Calculated properties

formula, symmetry, system, theory, remark, result
δ′-SrSiO3, No. 14, "vacancy on the O sublattice, at (0.4, 0.63, 0.55), Wyckoff 4e, for the growth condition that minimizes the defect's E_f", r2SCAN with HSE06 band edges, further charges may be stable, formation energy with Fermi level at valence band top (charge +2) -5.97 eV; formation energy with Fermi level at valence band top (charge +1) -2.00 eV; formation energy with Fermi level at valence band top (charge 0) 1.13 eV
V0.5Hf0.5B2, No. 191, random alloy, r2SCAN, -, formation energy -0.84 eV per atom